First-principles data

Crystal & Symmetry & Case & Functional & Remark & Result \\
\hline
Mg2Ta2O5 & Im-3m & - & DFT-r2SCAN & - & heat of formation -2.68 eV per atom \\
tetragonal MnGaSi & P4/nmm & - & DFT-r2SCAN & - & net magnetization 0.75 Bohr magnetons per atom \\
orthorhombic Y3B & Pmma & - & DFT-r2SCAN & the magnetic order is undecided & largest atomic magnetic moment 0.41 μB; magnetization 0.16 T; magnitude of the spin polarization at the Fermi level 1 %; energy of the lowest non-ferromagnetic order relative to the ferromagnetic state 2 meV per magnetic atom \\
monoclinic CuCF6 & P21 & - & r2SCAN+rVV10 & - & heat of formation -1.92 eV per atom \\
tetragonal LiMg2AlTe4 & I-42m & - & DFT-HSE06 & - & calculated bandgap 3.32 eV \\
monoclinic Lu2TaMnC3 & Cm & - & DFT-r2SCAN & - & net magnetization 0.00 Bohr magnetons per atom \\
triclinic VRu2B & P-1 & - & DFT-r2SCAN & - & average volume per atom 11.3 Å³/atom \\
rhombohedral U3N5 & R-3m & - & DFT-r2SCAN & - & heat of formation -1.61 eV per atom \\
Mg15Ni7Al8O15 & P4/mmm & - & DFT-r2SCAN & - & average volume per atom 10.2 Å³/atom \\
V4Mn3C2 & I4/mmm & - & DFT-r2SCAN & - & mass per unit volume 6.35 g/cc; cohesive energy 5.21 eV per atom; D(E_F) 0.441 per eV per atom \\
MgGeBi2 & I-42d & start: HSE06 & G₀W₀@HSE06 with spin-orbit coupling & - & G₀W₀ margin of the topological class 0.23 eV; signed inversion gap at the G0W0 level (negative when bands are inverted) -0.88 eV; persistent inversion energy in the single-shot GW approximation -0.23 eV \\
trigonal Li4NiCuN2 & P-3m1 & - & DFT-r2SCAN & - & heat of formation -0.36 eV per atom \\